Simulation summary

Within a test of r²SCAN+U's magnetic order (no splitting calculated), FeF3 (Fd-3m) (remark: not an altermagnet) is found to have a mean altermagnetic spin-splitting energy calculated with the HSE06 hybrid functional of 0.000 eV.
Within hybrid DFT (HSE06), Fe2O(PO4) (#91) is found to have a mean altermagnetic spin-splitting energy calculated with the HSE06 hybrid functional of 0.358 eV.
Within a test of r²SCAN+U's magnetic order (no splitting calculated), CrGe2O6 (#136) is found to have a mean altermagnetic spin-splitting energy calculated with the HSE06 hybrid functional of 0.000 eV.
Within a test of r²SCAN+rVV10's magnetic order (no splitting calculated), CrCl2 (chromium dichloride) (#88) is found to have a mean altermagnetic spin-splitting energy calculated with the HSE06 hybrid functional of 0.000 eV.
Within a study of an altermagnet's splitting in HSE06 (with r²SCAN+U's k-mesh correction), Fe2O(AsO4) (#15) (remark: from a coarse k-mesh) is found to have a mean altermagnetic spin-splitting energy calculated with the HSE06 hybrid functional of 0.140 eV.
Within a test of r²SCAN's magnetic order (no splitting calculated), NaCr3Se5 (sodium chromium selenide) (#63) is found to have a mean altermagnetic spin-splitting energy calculated with the HSE06 hybrid functional of 0.000 eV.
Within hybrid DFT (HSE06), CeCoInCl6 (cerium cobalt indium chloride) (#7) is found to have a mean altermagnetic spin-splitting energy calculated with the HSE06 hybrid functional of 0.026 eV.
Within a study of an altermagnet's splitting in HSE06 (with r²SCAN's k-mesh correction), Na2NiBr4 (sodium nickel bromide) (#55) (remark: from a coarse k-mesh) is found to have a mean altermagnetic spin-splitting energy calculated with the HSE06 hybrid functional of 0.013 eV.
Cu2O(SO4) (I41/amd) was studied in hybrid DFT (HSE06), where its mean altermagnetic spin-splitting energy calculated with the HSE06 hybrid functional equals 0.094 eV.
Within hybrid DFT (HSE06), Ni2CoO3 (P63/mmc) is found to have a mean altermagnetic spin-splitting energy calculated with the HSE06 hybrid functional of 0.013 eV.
Within a study of an altermagnet's splitting in HSE06 (with r²SCAN's k-mesh correction), AgNiSbXeF11 (#15) (remark: from a coarse k-mesh) is found to have a mean altermagnetic spin-splitting energy calculated with the HSE06 hybrid functional of 0.047 eV.
Within hybrid DFT (HSE06), Fe2TiO5 (Cc) is found to have a mean altermagnetic spin-splitting energy calculated with the HSE06 hybrid functional of 0.062 eV.
Cu6InO8 (Fm-3m) was studied in a test of r²SCAN+U's magnetic order (no splitting calculated) (remark: not an altermagnet), where its mean altermagnetic spin-splitting energy calculated with the HSE06 hybrid functional equals 0.000 eV.
ZnV4O9 (P4/n) was studied in hybrid DFT (HSE06), where its mean altermagnetic spin-splitting energy calculated with the HSE06 hybrid functional equals 0.044 eV.
VOF (vanadium(III) oxyfluoride) (#31) was studied in a test of r²SCAN+U's magnetic order (no splitting calculated), where its mean altermagnetic spin-splitting energy calculated with the HSE06 hybrid functional equals 0.000 eV.
Within hybrid DFT (HSE06), BiCuO3 (R3c) is found to have a mean altermagnetic spin-splitting energy calculated with the HSE06 hybrid functional of 0.042 eV.
Co3MnF12 (C2/c) was studied in a study of an altermagnet's splitting in HSE06 (with r²SCAN+U's k-mesh correction) (remark: from a coarse k-mesh), where its mean altermagnetic spin-splitting energy calculated with the HSE06 hybrid functional equals 0.160 eV.
Mn7Si2O18 (P42/mnm) was studied in hybrid DFT (HSE06), where its mean altermagnetic spin-splitting energy calculated with the HSE06 hybrid functional equals 0.034 eV.
Within a test of r²SCAN+U's magnetic order (no splitting calculated), Ce2O3 (P-3m1) (remark: not an altermagnet) is found to have a mean altermagnetic spin-splitting energy calculated with the HSE06 hybrid functional of 0.000 eV.
CuHgO2 (copper mercury oxide) (#88) was studied in hybrid DFT (HSE06), where its mean altermagnetic spin-splitting energy calculated with the HSE06 hybrid functional equals 0.083 eV.
CuBeO2 (P42/mmc) was studied in hybrid DFT (HSE06), where its mean altermagnetic spin-splitting energy calculated with the HSE06 hybrid functional equals 0.255 eV.
CuCr3S5 (copper chromium sulfide) (#33) was studied in a test of r²SCAN's magnetic order (no splitting calculated), where its mean altermagnetic spin-splitting energy calculated with the HSE06 hybrid functional equals 0.000 eV.
Within a test of r²SCAN+rVV10's magnetic order (no splitting calculated), Cr(NH3)4ICl2 (C2/m) is found to have a mean altermagnetic spin-splitting energy calculated with the HSE06 hybrid functional of 0.000 eV.
Mn2RhO6 (manganese rhodium oxide) (#136) was studied in hybrid DFT (HSE06), where its mean altermagnetic spin-splitting energy calculated with the HSE06 hybrid functional equals 0.047 eV.
Mo8O21 (molybdenum oxide) (#7) was studied in a test of r²SCAN+U's magnetic order (no splitting calculated) (remark: not an altermagnet), where its mean altermagnetic spin-splitting energy calculated with the HSE06 hybrid functional equals 0.000 eV.
Ruddlesden–Popper Sr3V2O7 (I4/mmm) was studied in a test of r²SCAN+U's magnetic order (no splitting calculated) (remark: not an altermagnet), where its mean altermagnetic spin-splitting energy calculated with the HSE06 hybrid functional equals 0.000 eV.
BaMnO2 (barium manganese oxide) (#74) was studied in a test of r²SCAN's magnetic order (no splitting calculated) (remark: not an altermagnet), where its mean altermagnetic spin-splitting energy calculated with the HSE06 hybrid functional equals 0.000 eV.
Within a test of r²SCAN+rVV10's magnetic order (no splitting calculated), CsRbCu4F12 (cesium rubidium copper fluoride) (#31) (remark: not an altermagnet) is found to have a mean altermagnetic spin-splitting energy calculated with the HSE06 hybrid functional of 0.000 eV.
V4Si4O13 (#2) was studied in a test of r²SCAN+U's magnetic order (no splitting calculated) (remark: not an altermagnet), where its mean altermagnetic spin-splitting energy calculated with the HSE06 hybrid functional equals 0.000 eV.
Fe2VS4 (iron vanadium sulfide) (#5) was studied in hybrid DFT (HSE06), where its mean altermagnetic spin-splitting energy calculated with the HSE06 hybrid functional equals 0.070 eV.
Within a study of an altermagnet's splitting in HSE06 (with r²SCAN's k-mesh correction), YCu2O4 (yttrium copper oxide) (#15) (remark: from a coarse k-mesh) is found to have a mean altermagnetic spin-splitting energy calculated with the HSE06 hybrid functional of 0.036 eV.
LaMo2O6 (lanthanum molybdenum oxide) (#7) was studied in hybrid DFT (HSE06), where its mean altermagnetic spin-splitting energy calculated with the HSE06 hybrid functional equals 0.011 eV.